First-principles data

Task: estimate the PET-OMat-S (machine-learned potential) result for CaLa3Rh4Sn8 in Cm.
Answer: polycrystalline transverse sound velocity 1.810 km s⁻¹ and elastic-constant Debye temperature T<sub>D</sub> 210.4 K